Within ωB97M-V//ωB97X-D3(BJ), gaseous SiBr4 (name: silicon tetrabromide) is found to have a cation energy change on optimisation from the neutral molecule's geometry of -0.55 eV and an E(anion, optimized) − E(anion, neutral geometry) of -1.13 eV.
An N atom (in C6H18HfN3; bonded to 2 C and Hf) of the adsorbed product of the step Hf(NMe2)4 → Hf(NMe2)3* + NMe2* on bare Ru(0001) surface (coverage 0.99 per nm²) was studied in PBEsol ΔSCF on r²SCAN+rVV10 geometries (remark: its lab check passed, but had no case like this; the product may have lower forms; the hole is probably overscreened in this small cell), where its N 1s core-level binding energy relative to E_F (calibrated against one experimental peak) equals 398.15 eV.
Within HSE06 hybrid DFT, a pair made of an O substitutional on N and an O substitutional on N in AlN (aluminium nitride) (in its lowest form at each charge) (remark: not checked against measurements) is found to have a trap level E_t − E_v (0/2-) of 5.45 eV, a pressure coefficient of ε(0/-2) − E_V of 16 meV/GPa and a d(E_C − E_T)/dp, 0/-2 level of 28 meV/GPa.
the reaction Mo(N(CH3)2)4(NH)* → Mo(N(CH3)2)4* + NH* on Mo/N-terminated β-Mo2N(001) was studied in harmonic transition-state theory on r²SCAN+rVV10//rev-vdW-DF2 (remark: the same calculation in rev-vdW-DF2 missed its lab check on barriers), where its log10 k_fwd (s⁻¹) at 200 °C equals 0.5, its log10 k_fwd (s⁻¹) at 300 °C equals 2.7 and its log10 k_fwd (s⁻¹) at 400 °C equals 4.2.
an MFM capacitor at V = 0 (film: Pca21 HfO₂ (001), both electrodes: Pt (111)) (8 cation planes thick, fcc Pt strained to fit the film, abrupt single-domain model, polarization counted from cubic fluorite) was studied in r²SCAN+rVV10 (remark: not checked against measurements), where its minimum in-plane principal strain applied to the electrode to match the film (positive for tension) equals -6.2 % and its higher principal epitaxial strain of the electrode on the film (tensile positive) equals 4.0 %.
The ligand transfer F* + BBr3 → Br* + BFBr2, which hands Br to a top Zn atom (originally bonded to 4 F and 1 O) on fluorinated wurtzite ZnO(101̄0) with 11.9 F/nm² (1.34 nm² cell) was studied in transition-state theory on ωB97M-V//r²SCAN+rVV10 (remark: r2SCAN+rVV10 missed its lab check on barriers; a barrierless path may exist; a higher saddle may lie on the way; much of the barrier may be the way back from a partly reacted state; the barrier may be largely the molecule's release from another site; the surface is metastable, as it has a lower form), where its log10 of the rate per vacant site in s⁻¹ for barrier crossing from the gas phase, 1 Torr and 350 °C equals 4.3, its log10 k_ads→TS (s⁻¹) at 150 °C, adsorbed state as reactant equals 7.2, its log10 k_ads→TS (s⁻¹) at 250 °C, adsorbed state as reactant equals 8.5 and its log10 k_ads→TS (s⁻¹) at 350 °C, adsorbed state as reactant equals 9.3.
The etch step *ReF4 + *F → ReF5(g) (the Re is an adatom, and takes F from the terrace) on Re(0001) whose terrace holds 1.0 F atoms per nm² (1.05 nm² cell) was studied in r²SCAN+rVV10, where its Bader charge of the reacting F atom at the transition state equals -0.67 e.
acac loss from adsorbed Zn(C₂H₅)(acac), giving Zn(C₂H₅)* + acac*, on Rh(111) (acac: acetylacetonate) was studied in optB88-vdW//rev-vdW-DF2 (remark: this method puts whole depositions too far uphill), where its reaction energy with each species adsorbed separately equals 0.05 eV.
gaseous Zr(MeCp)2(OMe) (name: methoxobis(methylcyclopentadienyl)zirconium) was studied in ωB97M-V without VV10//ωB97X-D3(BJ) (remark: not checked against measurements), where its mean static electronic polarizability volume α′ equals 27.6 Å^3.
Within transition-state theory on ωB97M-V//r²SCAN+rVV10, the reaction Ge-H* + GeH4 → Ge-GeH3* + H2 on Ge(100)-(2×1):H with one H per dimer atom (1.28 nm² cell, gas at 10 Pa) (remark: r2SCAN+rVV10 missed its lab check on sticking probabilities; other bonds change too) is found to have an Arrhenius activation energy of the reaction from the adsorbed state at 250 °C of 2.27 eV, a log k (base 10, k in s⁻¹) for the surface reaction from the adsorbed state at 250 °C of -9.8, a log10 of the rate constant of the reverse reaction in s⁻¹ at 250 °C of -14.2 and a log10 of the fraction of impinging molecules that react at 250 °C of -22.2.
gaseous O3 (name: ozone) was studied in PBE0-D3(BJ)//ωB97X-D3(BJ) (remark: not checked against measurements), where its vertical electron affinity equals 2.13 eV and its vertical detachment energy (VDE) of the anion equals 2.49 eV.
Within RPBE//rev-vdW-DF2, AlCl* → Al* + Cl* on Co(0001) is found to have an activation barrier relative to the adsorbed reactant of 1.09 eV and a transition-state energy relative to the gas-phase reactant of -1.15 eV.
Within r2SCAN meta-GGA, a W substitutional on Si in 4H-carborundum (#186) (on the quasi-cubic site of Si, net spin 0 μB at charge +2 and 1 μB at charge +1) (remark: such barriers missed their lab check, and real ones can be far lower) is found to have a Marcus electron-capture barrier, q = +2 of 1.95 eV, a classical hole capture barrier at charge +1 from the configuration coordinate diagram of 0.16 eV and a Marcus hole-capture barrier, q = +1 of 0.17 eV.
An O atom (bonded to 2 In, 1 Ga and 1 Zn; 3.68 Å from the defect) at interstitial H (charge -1; as H on metal; nearest metals Zn at 1.7 Å, Zn at 1.7 Å, Zn at 2.6 Å, Zn at 2.8 Å and Zn at 3.3 Å) in a-InGaZnO₄ was studied in r2SCAN meta-GGA (remark: such values missed their lab check; a learned potential made the glass; usually not the lowest form at this charge; includes a lasting rearrangement of the glass), where its C_Q (e²qQ/h) of ¹⁷O equals -1.75 MHz and its electric-field-gradient (EFG) asymmetry η equals 0.83.
Within DD-PBE0 on HSE06 geometries, a Ta interstitial in β-trisilicon tetranitride (charge +1, spin 1, about S6 symmetry, nucleus: Ta with 6 N at 2.40 to 2.41 Å, part of the defect and with the most spin) is found to have a spin-up minus spin-down electron count in the atom's Voronoi cell of 1.479 electrons.
Within DFT (PBEsol), wurtzite Al₀.₆₇Sc₀.₃₃N in which Zn replaces 6.25% of the cations and 2.08% of the N sites are left vacant for charge compensation (stress-free, one quasi-random Al29Sc16Zn3N47 cell) (remark: the same calculation in r2SCAN+rVV10 missed its lab check) is found to have a thickness-mode electromechanical coupling coefficient kt² of 24.2 %.
Si₂Cl₆ on CH₃O-covered, Si-terminated NbSi₂(101̄2) (CH₃O coverage 3.9 nm⁻²) (1.53 nm² cell) was studied in optB88-vdW//rev-vdW-DF2 (remark: the same calculation in rev-vdW-DF2 missed its lab check on clean surfaces; the surface itself rearranges; the layer rearranges into a higher form than its reference, and a lower one may exist; an adsorbed state may be short-lived), where its adsorbate binding energy (negative = attractive) equals -1.05 eV.
the elementary step SiClF₂* → SiClF* + F* on the Si-terminated (011) surface of MnP-type RhSi (axes b < a < c) was studied in harmonic transition-state theory on r²SCAN+rVV10//rev-vdW-DF2 (remark: the same calculation in rev-vdW-DF2 missed its lab check on barriers), where its log10 k_fwd (s⁻¹) at 200 °C equals 9.6, its log10 k_fwd (s⁻¹) at 300 °C equals 10.1, its log10 k_fwd (s⁻¹) at 400 °C equals 10.4 and its log10 of the reverse reaction rate per site in s⁻¹ at unit coverages and 300 °C equals 7.0.
gaseous Ti(iPr)(OMe)3 (name: isopropyltrimethoxotitanium) was studied in binary-encounter-Bethe (BEB) theory on Hartree-Fock orbitals with an ωB97M-V threshold (remark: not checked against measurements; Hartree-Fock's electronic state may differ from DFT's), where its total ionisation cross section σ_ion for 10 eV electrons equals 0.316 Å², its total ionisation cross section σ_ion for 12 eV electrons equals 0.663 Å², its total ionisation cross section σ_ion for 15 eV electrons equals 2.54 Å², its total ionisation cross section σ_ion for 20 eV electrons equals 7.29 Å², its total ionisation cross section σ_ion for 30 eV electrons equals 15.1 Å² and its total ionisation cross section σ_ion for 50 eV electrons equals 22.1 Å².
oxygen vacancy in amorphous mixed Ga–Zn oxide, metal ratio Ga:Zn = 1:1 (162-atom sample no. 4) was studied in HSE06 + transition-state theory with r²SCAN prefactors (remark: a learned potential made the glass; not checked against measurements; corrected for the glass's own relaxation), where its log10(D [cm²/s]) (q = +2, T = 100 °C) equals -25.9, its log10(D [cm²/s]) (q = +2, T = 200 °C) equals -20.8, its log10(D [cm²/s]) (q = +2, T = 300 °C) equals -17.5 and its log10(D [cm²/s]) (q = +2, T = 400 °C) equals -15.2.
Within DFT (PBEsol), the band of the symmetric Si-C stretch of CH3 bonded to Si (one mode per cell) at the reacting site after the step SiMe3(NMe2) → SiMe3* + NMe2* on adsorbate-free Si(100) with tilted dimers in a p(2×2) arrangement (1.2 nm² cell) (remark: not checked against measurements; the product may have lower forms) is found to have an integrated IR absorption intensity per cell, polarised along the surface normal of 2.8 km/mol.
Within DFT (PBEsol), rock salt GaN with Sc on 41.7% of the cation sites (stress-free, one quasi-random Ga28Sc20N48 cell) (remark: the same calculation in r2SCAN+rVV10 missed its lab check) is found to have an energy relative to the wurtzite phase of 237.4 meV per formula unit.
Within RPBE, H grain-boundary diffusion in the Σ = 11 (113)[11̄0] symmetric tilt GB of FCC Al (remark: the same calculation in r2SCAN missed its lab check) is found to have an energy barrier for interstitial hydrogen migration parallel to [11̄0] of 0.17 eV and an energy barrier for interstitial hydrogen migration parallel to [332̄] of 0.25 eV.
TiCl₄(ads) on clean Nb(110) (coverage 0.81 per nm², intact) was studied in r²SCAN+rVV10, where its Bader net charge on the adsorbed molecule or its fragments equals -1.99 e and its Δφ upon adsorption equals -0.77 eV.
A Cu substitutional on Si in alpha-quartz silicon(IV) oxide (charge +1, spin 2, about C2 symmetry, nucleus: Si with 4 O at 1.60 to 1.65 Å, 3.08 Å from the atom with the most spin, mean of 2 alike) was studied in HSE06 hybrid DFT (remark: a lower, rearranged state exists; the isotropic part lacks core polarization), where its isotropic part of the ²⁹Si hyperfine tensor equals 4.17 MHz and its ²⁹Si dipolar hyperfine coupling T (A∥ = a_iso + 2T) equals -0.43 MHz.
The reaction [C5H9O2]* + Ru(tmm)(CO)3 → [C5H9O2]Ru(tmm)(CO)2* + CO (Ru(tmm)(CO)3 = tricarbonyl(trimethylenemethane)ruthenium) at a full inhibitor layer of pivalic acid (bound by tBuCOOH → C5H9O2* + ½ H2; 3.4 per nm²) on pristine Cu(111) (1.48 nm² cell) was studied in r²SCAN+rVV10 (remark: not checked against measurements), where its ΔE_r for forming the adsorbed products from the non-interacting reactants equals 0.95 eV and its reaction energy from the separated reactants to the separated products equals 2.04 eV.
Within RPBE + dilute-defect thermodynamics, a native Si interstitial in orthorhombic TiSi₂ (titanium disilicide) (#63) (remark: not checked against measurements) is found to have an E_f,eff (low T, stoichiometric composition) of 4.09 eV.
the gas-phase ligand exchange Pt(MeCp)(CH3)3 + SiH2Cl2 → Pt(MeCp)(CH3)2Cl + SiH2ClCH3 was studied in ωB97M-V//ωB97X-D3(BJ), where its Eckart transmission coefficient for the highest-energy transition state at 100 °C equals 1, its Eckart transmission coefficient for the highest-energy transition state at 200 °C equals 1, its Eckart transmission coefficient for the highest-energy transition state at 300 °C equals 1 and its Eckart transmission coefficient for the highest-energy transition state at 400 °C equals 1.
An O atom (in C4H12HfO4; bonded to C and Hf; O-C 1.40 Å, O-Hf 1.95 Å) of reacted Hf(OMe)4 (inserted into a surface Ge-Si bond) on Si₀.₅Ge₀.₅(100)-(2×1) with the dangling bond of every dimer atom saturated by one H (coverage 0.82 per nm²) was studied in r²SCAN ΔSCF on r²SCAN+rVV10 geometries (remark: its lab check passed, but had no case like this; one random arrangement of the alloy; other products may be lower), where its O 1s binding energy (referenced to the vacuum level of the adsorbate-free surface, calibrated to one measured line) equals 535.95 eV.
Within DD-PBE0 on HSE06 geometries, Fe on Si's site in Si2N2O (Cmc21) (charge 0, spin 2, about C1 symmetry, nucleus: O with 1 Si at 1.62 Å and 1 Fe at 1.77 Å, 1.77 Å from the atom with the most spin) is found to have an isotropic ¹⁷O HFCC of -13.5 MHz, a ¹⁷O dipolar hyperfine coupling T (A∥ = a_iso + 2T) of 3.08 MHz, an eQV_zz/h at the ¹⁷O nucleus of -4.14 MHz and a spin-up minus spin-down electron count in the atom's Voronoi cell of 0.137 electrons.
Within RPBE//rev-vdW-DF2, *ScI₂ + *H → *ScI + *HI on the mixed Al/Sc-terminated Al₃Sc(111) surface (remark: no saddle, and the path may rise further; the top lies below the separated reactants or products) is found to have a barrier along the proposed path, relative to the separately adsorbed reactants of 2.44 eV.
the W + Pt system (two neutral atoms in free space) (lowest electronic state found) was studied in scalar-relativistic r²SCAN, where its E_HOMO at R = 1 Å equals -3.98 eV, its E_HOMO at R = 1.1 Å equals -4.51 eV, its E_HOMO at R = 1.2 Å equals -4.25 eV, its E_HOMO at R = 1.3 Å equals -3.95 eV, its E_HOMO at R = 1.4 Å equals -3.66 eV and its E_HOMO at R = 1.5 Å equals -3.83 eV.